First-principles data

According to scalar-relativistic PBE0, an isolated pair of neutral Lu and Hf atoms (lowest electronic state found, relative to the separate atoms) (remark: not checked against measurements) has an interaction energy (0.4 Å apart) of 9724.3 eV, an interaction energy (0.45 Å apart) of 6732.8 eV, an interaction energy (0.5 Å apart) of 4772.5 eV, an interaction energy (0.6 Å apart) of 2445.9 eV, an interaction energy (0.7 Å apart) of 1308.4 eV and an interaction energy (0.8 Å apart) of 736.7 eV.

At the PBEsol level, Al4Li9 [C2/m, #12] (crystal structure from r²SCAN, cell edges b, c, a in order of increasing length) shows a product ρλ of resistivity and mean free path (constant mean free path, from the conductivity's mean over directions) of 20.9 ×10⁻¹⁶ Ω m².

At the rev-vdW-DF2 level, Zn(dmap) adsorbed on Cu(111) (dmap: 1-dimethylamino-2-propoxide) shows a shortest bond from adsorbate Zn to surface Cu of 2.43 Å, a shortest bond from adsorbate O to surface Cu of 2.06 Å, a longest C-C bond length within the adsorbate of 1.53 Å, a Zn-O bond length within the adsorbate of 2.01 Å, a C-O bond length within the adsorbate of 1.42 Å and a Zn-N bond length within the adsorbate of 2.14 Å.

At the r2SCAN+rVV10 with spin–orbit coupling level, a vacancy of S in free-standing monolayer PdS2 (pentagonal) (remark: such values missed their lab check) shows a transition level above valence band (+1/0) of -0.36 eV, a transition level below conduction band (+1/0) of 1.78 eV, a transition level relative to the vacuum level (+1/0) of -6.11 eV, a transition level above valence band (0/-1) of 1.59 eV, a transition level below conduction band (0/-1) of -0.18 eV and a transition level relative to the vacuum level (0/-1) of -4.15 eV.

According to rev-vdW-DF2//r2SCAN+rVV10, the reaction Zr* + 4 F* + 4 HI(g) → Zr vacancy + ZrI4(g) + 4 HF(g) at a top Zr atom (originally bonded to 6 F) on β-ZrF4 (100) facet (1.54 nm² surface cell) (remark: r2SCAN+rVV10 missed its lab check on which materials etch) has an overall reaction energy per atom removed of 3.88 eV.

At the HSE06 on r2SCAN geometries level, an O atom (bonded to 3 In and 1 Ga; 2.68 Å from the defect) at interstitial H (charge -1; as H on metal; nearest metals In at 2.0 Å, In at 2.0 Å, Zn at 2.4 Å, Zn at 2.9 Å and In at 3.1 Å) in amorphous InGaZnO4 of low density (5.53 g/cm³) (remark: such values missed their lab check; a learned potential made the glass; usually not the lowest form at this charge) shows a quadrupole coupling C_Q of ¹⁷O of -2.40 MHz.

According to PBEsol on rescaled r2SCAN geometries, a free-standing 2.11 nm diameter [111] nanowire of Mo [Im-3m] (61 atoms per repeat, 300 K, current along the wire) (remark: not checked against measurements; the k-mesh may miscount a channel) has a ballistic conductance (Fermi level shifted by -0.2 eV) of 51.8 G₀, a ballistic conductance (Fermi level shifted by -0.1 eV) of 49.9 G₀, a ballistic conductance (Fermi level shifted by +0.1 eV) of 62.2 G₀ and a ballistic conductance (Fermi level shifted by +0.2 eV) of 69.7 G₀.

According to r2SCAN + Boltzmann transport with a constant mean free path, Hg3Ca [P6_3/mmc, #194] (crystal structure from r2SCAN) (remark: this method missed its lab check) has an apparent carrier density from the size of the mean Hall coefficient at 295 K of 3.86 ×10²² cm⁻³ and a Hall mobility at 295 K per nm of mean free path of 1.29 cm²/(V s).

According to PBEsol ΔSCF on r2SCAN+rVV10 geometries, a C atom (bonded to 3 H and C; C-C 1.52 Å) of intact adsorbed acetylacetone (enol) on bare (0001) β-Si3N4 (coverage 0.67 × 10¹⁴ cm⁻²) (remark: its lab check passed, but had no case like this; the surface is metastable, as it has a lower form; at best metastable, as a reacted form is lower) has a core-level C 1s binding energy (from the vacuum level of the adsorbate-free surface, calibrated to one measured line) of 290.72 eV.

At the LAK level, Si on Ru's site in a stack of amorphous HfO2 between Ru(0001) electrodes (interface 1, electrode-side interfacial plane, coordination 1 Hf + 9 Ru, 10.5×10^13 cm^-2) (remark: one site in one model; not checked against measurements) shows a formation energy at the electrode's Fermi level (against Si and hcp Ru) of -1.43 eV.

At the HSE06 ΔSCF on r2SCAN geometries level, the Ge_Ga-Va_Ga associate in wurtzite GaN (charge -2, atom: Ge with 4 N at 1.79 to 1.91 Å, part of the defect) (remark: such values missed their lab check) shows a core-level Ge 2p binding-energy shift (relative to Ge on Ga's site at charge +1) of -1.47 eV.

According to rev-vdW-DF2, Br substituting for one Pt atom at a depth of 4.0 Å in Si-terminated PtSi(011) (c > a > b cell setting) (remark: metastable, as a structure with a displaced host atom lies over 1 eV lower) has a height of Br above the clean surface's top atoms of -4.20 Å, a displacement of Br from the lattice site of 0.65 Å, a distance from Br to the nearest Si of 2.44 Å, a distance from Br to the nearest Pt of 2.68 Å, a Bader charge of Br of -0.55 e and a largest displacement of a host atom of 0.46 Å.